orthorhombic MgRb2CsBr5 in Immm, orthorhombic / DFT-HSE06 / theoretical E_g^dir: 4.995 eV
LuHfZr2 in Cmmm / DFT-PBEsol / Poisson's ratio (Voigt–Reuss–Hill average): 0.299 / v_L (polycrystal): 3.774 km s⁻¹ / isotropic aggregate V_S: 2.022 km s⁻¹ / θ_D from the mean sound velocity: 236.6 K